Simulation summary

Calculations on a 2D sheet of PtSSe with rSCAN (remark: doubtful) yield an ionization energy of 6.71 eV.
With PBE, we obtain for HgCd$_{5}$Te$_{6}$ (P3m1) (remark: doubtful: the gap is so narrow that the bands may be inverted) a conduction-band effective mass of 0.03 m0.
With PBEsol, we obtain for Zn$_{4}$PtMn$_{3}$ (Cmmm) (FM) a volume of 13.2 Å3/atom.
Calculations on AgCuMn$_{2}$As$_{2}$ (Pm) (-0.75% uniaxial strain along [100]) with PBE yield a volume of 16.0 Å3/atom.
Calculations on AlB$_{3}$N$_{3}$P (Cm) (-0.5% [001] uniaxial strain) with LDA yield an average DOS within approximately ±0.4 eV of the Fermi level of 0.115 states/eV per atom, an E$_{strain}$ of 0.260 meV atom⁻¹ and an axial stress under uniaxial loading (tensile positive) of -1.770 GPa.
Calculations on TlBiSe2 (R-3m) with HSE06 yield a calculated energy gap of 0.61 eV.
Calculations on CoPd2Pt (Cm) with revPBE yield a magnetization M of 0.74 Bohr magnetons per atom.
With CHGNet 0.3.0 (machine-learned potential), we obtain for Ni$_{10}$ZrBa (P6/mmm) a volume of 13.9 Å3/atom.
Calculations on ordered Sn$_{0.25}$Ge$_{0.75}$Se (Pm) with LDA yield an orientationally averaged effective hole mass (harmonic average) of 0.330 m0, a VRH shear modulus G of 23.87 GPa, a Hill-averaged Young's modulus of 59.50 GPa and a ν$_{VRH}$ of 0.246.
Calculations on antiperovskite RhFe$_{3}$N (Pm$\bar{3}$m) (biaxial ε$_{∥}$ = -0.5%, (001) plane) with PBE yield a volume of 11.3 Å3/atom.
Calculations on ordered Sc$_{5}$Ge$_{1.5}$Si$_{1.5}$ (P$\bar{6}$2m) with MACE-MPA-0 (machine-learned potential) yield an E$_{form}$ of -0.81 eV atom⁻¹.
With PET-OMAD-S (machine-learned potential), we obtain for HfZr2TaN4 (P3m1) (remark: without LO-TO splitting) a highest phonon wavenumber at q = 0 (without LO–TO splitting) of 654 cm⁻¹.